Compound  Symmetry  Theory  Remark  Alloy formation enthalpy from the I4/mmm parent compounds BaO$_{2}$ and SrO$_{2}$ [meV per atom]
orthorhombic BaO$_{8}$Sr$_{3}$  Immm  HSE  doubtful: the cell and its end members may not have kept one structure  15.70
orthorhombic BaO$_{4}$Sr  Cmmm  r²SCAN+D3(BJ)  -  34.09